Computed values

crystal & symmetry & functional & plasmonic quality −ε1/ε2 at 1064 nm & reflectance at 1064 nm [%] & contrast of the reflectance between polarisations at 1064 nm [points] \\
\hline
Bi$_{2}$Ge$_{3}$Te$_{6}$ & R3m, rhombohedral & r2SCAN & 0.00 & 62 & 2 \\